compound  space group  case  theory  remark  result
CrRu4  I4/m  -  r2SCAN  -  density of states within about 0.2 eV of the Fermi level 1.172 states/eV per atom
MoCoGaC  P-3m1  -  r2SCAN  -  density of states within about 0.2 eV of the Fermi level 0.392 states/eV per atom
ZnPbTi4N2  P-6m2  (0001)-plane biaxial strain: +1.6%  WC  -  density of states within about 0.2 eV of the Fermi level 0.604 states/eV per atom
Ni3CoInBi  P-6m2  -  r2SCAN  -  density of states within about 0.2 eV of the Fermi level 0.786 states/eV per atom
cubic BaMoO3  -  -  PBEsol+SOC  -  density of states within about 0.2 eV of the Fermi level 0.365 states/eV per atom
FeCo4Pt  P6/mmm  -  optB88-vdW  -  density of states within about 0.2 eV of the Fermi level 0.855 states/eV per atom; spin polarisation near the Fermi level -68.55 %; largest spin moment on one atom 2.656 μB
half-Heusler TbNiBi  -  -  PBEsol+SOC  -  density of states within about 0.2 eV of the Fermi level 2.739 states/eV per atom; largest spin moment on one atom 5.710 μB; largest orbital moment on one atom, in size 1.682 μB
RuCo3Al4  P4/mmm  -  LDA (VWN)  -  density of states within about 0.2 eV of the Fermi level 0.393 states/eV per atom
NbMo  Pm-3m  -3% uniaxial strain along [110], other dimensions held  PBEsol  -  density of states within about 0.2 eV of the Fermi level 0.555 states/eV per atom; mean Fermi velocity 8.767 10⁵ m/s; energy relative to the unstrained cell 17.89 meV/atom; uniaxial stress, positive in tension -11.46 GPa
Mn2OsSi  F-43m  on the lattice of Mn2FeSi  PBEsol  -  density of states within about 0.2 eV of the Fermi level 0.309 states/eV per atom; mean Fermi velocity 2.702 10⁵ m/s; spin polarisation near the Fermi level 24.59 %; largest spin moment on one atom 2.040 μB
Al3NbMo4  P4/mmm  -1.5% equibiaxial strain in (100), other strain components zero  r2SCAN  -  density of states within about 0.2 eV of the Fermi level 0.558 states/eV per atom; energy relative to the unstrained cell 11.19 meV/atom; mean in-plane stress, positive in tension -7.479 GPa
MnPd6Au2  C2/m  -  PBEsol  -  density of states within about 0.2 eV of the Fermi level 0.891 states/eV per atom; spin polarisation near the Fermi level 1.20 %; largest spin moment on one atom 3.885 μB
LaCoPtSi2  P4/nmm  -  vdW-DF2  -  density of states within about 0.2 eV of the Fermi level 0.560 states/eV per atom; spin polarisation near the Fermi level 10.88 %; largest spin moment on one atom 0.575 μB
CeCu2Si2  I4/mmm  -  r2SCAN  doubtful: the cells may be in different spin or electronic states, so their differences needn't come from the stated change  density of states within about 0.2 eV of the Fermi level 1.041 states/eV per atom
Ir7Ni3  C2/m  (001)-plane biaxial strain: +1.5%  PBEsol  -  density of states within about 0.2 eV of the Fermi level 1.590 states/eV per atom; spin polarisation near the Fermi level 1.99 %; largest spin moment on one atom 0.289 μB; energy relative to the unstrained cell 10.10 meV/atom; mean in-plane stress, positive in tension 8.336 GPa
Pd2In3  P-3m1  (0001)-plane biaxial strain: +1.2%  PBEsol  -  density of states within about 0.2 eV of the Fermi level 0.298 states/eV per atom; mean in-plane stress, positive in tension 2.158 GPa
SrAgZn  P-62m  -  r2SCAN+SOC  -  density of states within about 0.2 eV of the Fermi level 0.650 states/eV per atom
TiHfN2  R-3m  at 8 GPa  LAK  -  density of states within about 0.2 eV of the Fermi level 0.374 states/eV per atom; mean Fermi velocity 6.702 10⁵ m/s
NbCu3Al  Cmcm  -  optB88-vdW  -  density of states within about 0.2 eV of the Fermi level 0.471 states/eV per atom
In3Te4  R-3m  -1.5% uniaxial deformation along [0001]  HSE06+D3(BJ)  -  density of states within about 0.2 eV of the Fermi level 0.181 states/eV per atom; energy relative to the unstrained cell 0.828 meV/atom; uniaxial stress, positive in tension -0.633 GPa
Ti2NbMoC3  Cm  -  PBEsol  -  density of states within about 0.2 eV of the Fermi level 0.410 states/eV per atom
Au3Ga  Immm  -  LDA  -  density of states within about 0.2 eV of the Fermi level 0.235 states/eV per atom; mean Fermi velocity 8.360 10⁵ m/s
Nb2N  P42/mnm  -  rSCAN  -  density of states within about 0.2 eV of the Fermi level 0.702 states/eV per atom
sulphur dioxide (SO2)  P4_2/mnm  -  LDA  -  density of states within about 0.2 eV of the Fermi level 0.100 states/eV per atom; energy relative to the Aea2 structure 846.0 meV/atom
Eu3HgSTe3  R3m  -  PBEsol  -  density of states within about 0.2 eV of the Fermi level 1.846 states/eV per atom; spin polarisation near the Fermi level 92.22 %; largest spin moment on one atom 6.797 μB
V5RuGe2  P-4m2  -2.4% uniaxial deformation along [100]  r2SCAN+SOC  -  density of states within about 0.2 eV of the Fermi level 0.517 states/eV per atom; energy relative to the unstrained cell 8.297 meV/atom; uniaxial stress, positive in tension -8.576 GPa
NbWGe2Si2  C2/m  under an applied pressure of 2.5 GPa  PBEsol  -  density of states within about 0.2 eV of the Fermi level 0.257 states/eV per atom
GST124 (GeSb2Te4)  R-3m  (0001)-plane biaxial strain: +1.5%  revTPSS  -  density of states within about 0.2 eV of the Fermi level 0.393 states/eV per atom
Pb2CdSSe2  I4mm  (001)-plane biaxial strain: -1.6%  r2SCAN  -  density of states within about 0.2 eV of the Fermi level 0.031 states/eV per atom; energy relative to the unstrained cell 5.893 meV/atom; mean in-plane stress, positive in tension -2.172 GPa
YNiCuZn  R3m  [11-20] axis strained by +2%, remaining dimensions unchanged  SOGGA11  -  density of states within about 0.2 eV of the Fermi level 0.618 states/eV per atom; mean Fermi velocity 4.885 10⁵ m/s; energy relative to the unstrained cell 2.231 meV/atom; uniaxial stress, positive in tension 2.568 GPa
BaYAg4  F-43m  at the lattice parameters of BaYPt4  r2SCAN  -  density of states within about 0.2 eV of the Fermi level 0.732 states/eV per atom
germanium selenide (GeSe)  Pm-3m  -  HSE06  -  density of states within about 0.2 eV of the Fermi level 0.477 states/eV per atom; mean Fermi velocity 8.226 10⁵ m/s